GaAl7N8 (space group Cm), Gd on Al's site, an ordered alloy, on the 2a site with 4 N neighbours at a mean 1.90 Å, in the growth that favours it most, with chemical potentials relative to the elements of -2.37 eV for Gd and -1.98 eV for Al | r2SCAN with HSE06 band edges (remark: not converged with the cell's size; the guest's 4f shell is frozen; not checked against measurements) | formation energy at the VBM for charge state 0: 2.29 eV | formation energy at the VBM for charge state -1: 8.11 eV | formation energy ΔE<sub>f</sub> with the Fermi level at the center of the bandgap: 2.29 eV
cubic InAl<sub>3</sub>As<sub>4</sub> (space group #215), iron-for-aluminum substitution, ordered alloy, at the chemical-potential limit that minimizes the defect formation energy, μ_Fe = -0.04 eV and μ_Al = -1.07 eV referenced to the elements | r2SCAN with HSE06 band edges (remark: not checked against measurements) | formation energy at the VBM for charge state 0: 0.93 eV | formation energy at the VBM for charge state -1: 1.99 eV | formation energy at the VBM for charge state -2: 4.21 eV | formation energy ΔE<sub>f</sub> with the Fermi level at the center of the bandgap: 0.92 eV
cubic Al<sub>8</sub>SbAs<sub>7</sub> (space group #216), potassium-for-aluminum substitution, ordered-alloy host, Wyckoff position 16e, coordinated by 4 As atoms (mean bond length 2.48 Å), growth limit most favourable to the defect, Δμ(K) = -1.19 eV, Δμ(Al) = -0.47 eV vs. the elemental phases | r2SCAN with HSE06 band edges + a polaron self-interaction correction (remark: not converged with the cell's size; not checked against measurements) | formation energy at the VBM for charge state -1: 4.64 eV | formation energy ΔE<sub>f</sub> with the Fermi level at the center of the bandgap: 3.81 eV
orthorhombic MgZnO<sub>2</sub> (space group #26), barium-for-magnesium substitution, ordered alloy, at the chemical-potential limit that minimizes the defect formation energy, μ_Ba = -4.66 eV and μ_Mg = -4.85 eV referenced to the elements | r2SCAN with HSE06 band edges + a polaron self-interaction correction (remark: the host itself is unstable; the chemical potentials are unsure; not converged with the cell's size; not checked against measurements) | formation energy at the VBM for charge state +1: 0.86 eV
zircon-type hafnium(IV) silicate, tungsten-for-hafnium substitution, μ<sub>i</sub> = μ<sub>i</sub>(pure element) for every species | HSE06 hybrid DFT (remark: a hybrid suits this metal reservoir poorly; not checked against measurements) | formation energy at the VBM for charge state -4: 32.56 eV
galena (PbS) (space group Fm-3m), interstitial Na, in the growth that favours it most, with chemical potentials relative to the elements of -1.24 eV for Na | r2SCAN+rVV10 with HSE06 band edges (remark: a lower state may be missing; not checked against measurements) | formation energy at the VBM for charge state +1: 0.65 eV | formation energy ΔE<sub>f</sub> with the Fermi level at the center of the bandgap: 1.05 eV
luzonite Ga<sub>3</sub>AlAs<sub>4</sub>, gold-for-gallium substitution, ordered alloy, at the chemical-potential limit that minimizes the defect formation energy, μ_Au = 0 eV and μ_Ga = -0.83 eV referenced to the elements | r2SCAN with HSE06 band edges (remark: not converged with the cell's size; a lower state may be missing; not checked against measurements) | formation energy at the VBM for charge state 0: 1.81 eV
rhombohedral lanthanum aluminum oxide (space group #167), beryllium-for-lanthanum substitution, best-case growth conditions for incorporation, μ_Be = -4.85 eV and μ_La = -8.07 eV with the elemental standard states as zero | r2SCAN with HSE06 band edges (remark: not checked against measurements) | formation energy at the VBM for charge state +1: 3.79 eV | formation energy at the VBM for charge state -1: 4.88 eV | formation energy ΔE<sub>f</sub> with the Fermi level at the center of the bandgap: 2.22 eV
cubic dysprosium(III) oxide (Dy<sub>2</sub>O<sub>3</sub>) (space group #206), interstitial silver atom, growth conditions chosen to minimise the dopant's formation energy, Ag chemical potential 0 eV referenced to the element | r2SCAN with HSE06 band edges (remark: a lower state may be missing; the guest's 4f shell is frozen; not checked against measurements) | formation energy at the VBM for charge state +2: -0.62 eV | formation energy at the VBM for charge state +1: 0.44 eV | formation energy ΔE<sub>f</sub> with the Fermi level at the center of the bandgap: 3.17 eV
InAl3P4 (space group P-43m), N on P's site, an ordered alloy, in the growth that favours it most, with chemical potentials relative to the elements of -1.76 eV for N and 0 eV for P | r2SCAN with HSE06 band edges (remark: the defect may not keep this charge in a larger cell; not checked against measurements) | formation energy at the VBM for charge state -1: 4.82 eV
zinc-blende ZnSe, molybdenum-for-zinc substitution, best-case growth conditions for incorporation, μ_Mo = 0 eV and μ_Zn = -0.58 eV with the elemental standard states as zero | r2SCAN with HSE06 band edges (remark: an unsure finite-size correction; not checked against measurements) | formation energy at the VBM for charge state +3: 0.83 eV
tetragonal barium titanium oxide (space group #99), silicon-for-oxygen substitution, 1b site, 2-fold coordinated by Ti, average neighbour distance 2.05 Å, at the chemical potentials giving the lowest formation energy, μ_Si = -0.73 eV and μ_O = -5.08 eV referenced to the elements | r2SCAN with HSE06 band edges + a hydrogenic model with r2SCAN's band mass (remark: the perfect host is probably unstable at 0 K; a lower state may be missing; not checked against measurements) | formation energy at the VBM for charge state +1: 1.78 eV
ferroelectric lithium metatantalate (space group #161), rhodium-for-lithium substitution, best-case growth conditions for incorporation, μ_Rh = 0 eV and μ_Li = -3.09 eV with the elemental standard states as zero | r2SCAN with HSE06 band edges (remark: not checked against measurements) | formation energy at the VBM for charge state -2: 11.04 eV | formation energy ΔE<sub>f</sub> with the Fermi level at the center of the bandgap: 0.12 eV
cubic GaAl<sub>3</sub>P<sub>4</sub> (space group #215), carbon-for-phosphorus substitution, ordered alloy, at the chemical-potential limit that minimizes the defect formation energy, μ_C = 0 eV and μ_P = -1.05 eV referenced to the elements | r2SCAN with HSE06 band edges (remark: not checked against measurements) | formation energy at the VBM for charge state -1: 2.36 eV | formation energy ΔE<sub>f</sub> with the Fermi level at the center of the bandgap: 1.21 eV
tetragonal Al<sub>2</sub>SbAs (space group #115), interstitial silicon atom, ordered alloy, under the most favorable growth conditions for the defect, Δμ_Si = 0 eV relative to the elemental phase | r2SCAN+rVV10 with HSE06 band edges (remark: a lower state may be missing; not checked against measurements) | formation energy at the VBM for charge state +2: 1.48 eV | formation energy at the VBM for charge state +1: 2.40 eV | formation energy at the VBM for charge state 0: 3.31 eV | formation energy ΔE<sub>f</sub> with the Fermi level at the center of the bandgap: 2.81 eV
monoclinic Al<sub>7</sub>BN<sub>8</sub> (space group #8), silver-for-aluminum substitution, ordered alloy, Wyckoff position 4b coordinated by 4 N atoms at 1.90 Å on average, in the growth limit that minimizes the defect formation energy, with Ag and Al chemical potentials of 0 and -2.23 eV referenced to the pure elements | r2SCAN with HSE06 band edges (remark: the host itself is unstable; the chemical potentials are unsure; not checked against measurements) | formation energy at the VBM for charge state +2: 3.37 eV | formation energy at the VBM for charge state +1: 4.36 eV | formation energy at the VBM for charge state 0: 5.42 eV | formation energy at the VBM for charge state -2: 9.88 eV | formation energy at the VBM for charge state -3: 15.44 eV
trigonal yttrium oxide fluoride, interstitial nickel atom, growth conditions chosen to minimise the dopant's formation energy, Ni chemical potential 0 eV referenced to the element | r2SCAN with HSE06 band edges (remark: a lower state may be missing; an unsure finite-size correction; not checked against measurements) | formation energy at the VBM for charge state +4: -3.94 eV | formation energy at the VBM for charge state +3: -3.53 eV
3R-MoS2 (space group R3m), interstitial Mn, in the growth that favours it most, with chemical potentials relative to the elements of -0.84 eV for Mn | r2SCAN+rVV10 with HSE06 band edges (remark: a lower state may be missing; not checked against measurements) | formation energy at the VBM for charge state +2: 0.01 eV | formation energy at the VBM for charge state +1: 0.93 eV | formation energy at the VBM for charge state 0: 2.34 eV | formation energy at the VBM for charge state -1: 3.64 eV | formation energy at the VBM for charge state -2: 5.40 eV | formation energy ΔE<sub>f</sub> with the Fermi level at the center of the bandgap: 1.44 eV
alpha-quartz germanium oxide (space group #152), interstitial arsenic atom, μ<sub>i</sub> = μ<sub>i</sub>(pure element) for every species | HSE06 hybrid DFT (remark: a lower state may be missing; not checked against measurements) | formation energy at the VBM for charge state +1: -0.41 eV
tetragonal GaAlSb<sub>2</sub> (space group #115), interstitial palladium atom, ordered alloy, under the most favorable growth conditions for the defect, Δμ_Pd = -1.36 eV relative to the elemental phase | r2SCAN+rVV10 with HSE06 band edges (remark: a lower state may be missing; the defect may not keep this charge in a larger cell; not checked against measurements) | formation energy at the VBM for charge state +2: 2.09 eV | formation energy at the VBM for charge state +1: 1.79 eV | formation energy at the VBM for charge state -1: 3.44 eV
zircon-type ZrSiO<sub>4</sub>, ruthenium-for-zirconium substitution, best-case growth conditions for incorporation, μ_Ru = -1.39 eV and μ_Zr = -9.29 eV with the elemental standard states as zero | r2SCAN with HSE06 band edges (remark: not checked against measurements) | formation energy at the VBM for charge state +2: 0.54 eV | formation energy at the VBM for charge state +1: 1.28 eV | formation energy at the VBM for charge state 0: 3.07 eV | formation energy at the VBM for charge state -1: 6.00 eV | formation energy at the VBM for charge state -2: 10.84 eV | formation energy at the VBM for charge state -3: 17.15 eV
stibnite antimony(III) sulfide (space group #62), vanadium-for-antimony substitution, 4c Wyckoff site, 5-fold coordinated by sulfur at 2.70 Å on average, optimal growth conditions for incorporation, vanadium and antimony chemical potentials of -2.41 and 0 eV relative to the pure elements | r2SCAN+rVV10 with HSE06 band edges (remark: not checked against measurements) | formation energy at the VBM for charge state +2: -0.27 eV | formation energy at the VBM for charge state +1: 0.20 eV | formation energy at the VBM for charge state 0: 0.96 eV | formation energy at the VBM for charge state -1: 2.04 eV | formation energy at the VBM for charge state -2: 3.70 eV | formation energy at the VBM for charge state -3: 5.09 eV
zinc-blende ZnS (space group #216), chlorine-for-sulfur substitution, best-case growth conditions for incorporation, μ_Cl = -2.07 eV and μ_S = -1.97 eV with the elemental standard states as zero | r2SCAN with HSE06 band edges (remark: not checked against measurements) | formation energy at the VBM for charge state +1: -1.46 eV | formation energy at the VBM for charge state -1: 5.19 eV | formation energy ΔE<sub>f</sub> with the Fermi level at the center of the bandgap: 0.23 eV
tetragonal InAlP<sub>2</sub> (space group #115), molybdenum-for-indium substitution, best-case growth conditions for incorporation, μ_Mo = -1.16 eV and μ_In = -0.5 eV with the elemental standard states as zero | r2SCAN with HSE06 band edges (remark: an unsure finite-size correction; not checked against measurements) | formation energy at the VBM for charge state -3: 10.21 eV
Zn4SeS3 (space group P-43m), Si on Zn's site, an ordered alloy, in the growth that favours it most, with chemical potentials relative to the elements of 0 eV for Si and -0.83 eV for Zn | r2SCAN with HSE06 band edges (remark: not checked against measurements) | formation energy at the VBM for charge state +2: -1.76 eV | formation energy at the VBM for charge state +1: 0.39 eV | formation energy at the VBM for charge state 0: 2.39 eV | formation energy at the VBM for charge state -1: 5.51 eV | formation energy ΔE<sub>f</sub> with the Fermi level at the center of the bandgap: 1.27 eV
1T-hafnium(IV) sulfide (space group #164), interstitial gold atom, growth conditions chosen to minimise the dopant's formation energy, Au chemical potential 0 eV referenced to the element | r2SCAN+rVV10 with HSE06 band edges (remark: not converged with the cell's size; a lower state may be missing; not checked against measurements) | formation energy at the VBM for charge state +3: -0.93 eV
yttrium aluminum garnet (Y<sub>3</sub>Al<sub>5</sub>O<sub>12</sub>), rhenium-for-aluminum substitution, substitutional 16a site bonded to 6 O, mean bond length at the site 1.92 Å, chemical-potential limit that minimises the formation energy, μ_Re − μ_Re(elemental) = 0 eV, μ_Al − μ_Al(elemental) = -4.69 eV | r2SCAN with HSE06 band edges (remark: not checked against measurements) | formation energy at the VBM for charge state +2: -4.61 eV | formation energy at the VBM for charge state +1: -2.41 eV | formation energy at the VBM for charge state 0: 2.50 eV | formation energy at the VBM for charge state -1: 7.97 eV | formation energy at the VBM for charge state -2: 13.63 eV | formation energy ΔE<sub>f</sub> with the Fermi level at the center of the bandgap: 0.72 eV
cubic SrTiO3 (space group Pm-3m), Y on Ti's site, in the growth that favours it most, with chemical potentials relative to the elements of -8.04 eV for Y and -8.87 eV for Ti | r2SCAN with HSE06 band edges (remark: not checked against measurements) | formation energy at the VBM for charge state +1: 1.88 eV
zinc-blende gallium(III) antimonide (space group #216), interstitial cobalt atom, growth conditions chosen to minimise the dopant's formation energy, Co chemical potential -0.16 eV referenced to the element | r2SCAN+rVV10 with HSE06 band edges (remark: an unsure finite-size correction; a lower state may be missing; not checked against measurements) | formation energy at the VBM for charge state +1: 1.59 eV | formation energy at the VBM for charge state 0: 2.41 eV | formation energy at the VBM for charge state -1: 3.69 eV | formation energy at the VBM for charge state -2: 5.04 eV | formation energy ΔE<sub>f</sub> with the Fermi level at the center of the bandgap: 2.03 eV
zinc-blende aluminum monophosphide (space group #216), boron-for-phosphorus substitution, best-case growth conditions for incorporation, μ_B = -0.13 eV and μ_P = -1.49 eV with the elemental standard states as zero | r2SCAN with HSE06 band edges (remark: not checked against measurements) | formation energy at the VBM for charge state +2: 3.44 eV | formation energy at the VBM for charge state +1: 2.91 eV
BiSbTe3 (space group P2/m), interstitial Ta, an ordered alloy, in the growth that favours it most, with chemical potentials relative to the elements of -0.84 eV for Ta | r2SCAN+rVV10 with HSE06 band edges (remark: an unsure finite-size correction; a lower state may be missing; not checked against measurements) | formation energy at the VBM for charge state +5: 1.22 eV | formation energy at the VBM for charge state +4: 1.41 eV | formation energy at the VBM for charge state +3: 1.53 eV | formation energy at the VBM for charge state +2: 1.89 eV | formation energy at the VBM for charge state +1: 2.29 eV | formation energy ΔE<sub>f</sub> with the Fermi level at the center of the bandgap: 2.44 eV
t-hafnium dioxide, silicon-for-oxygen substitution, best-case growth conditions for incorporation, μ_Si = 0 eV and μ_O = -4.77 eV with the elemental standard states as zero | r2SCAN with HSE06 band edges (remark: not checked against measurements) | formation energy at the VBM for charge state +1: 1.96 eV | formation energy at the VBM for charge state 0: 6.13 eV